Computed values

Crystal & Space group & Theory & Frequency of the lowest Γ-point optical mode (negative values denote imaginary frequencies) [cm⁻¹] \\
\hline
HgInGa$_4$Te$_8$ & P$\bar{4}$2m & PET-MAD-S 1.6 (machine-learned potential) & 32.62 \\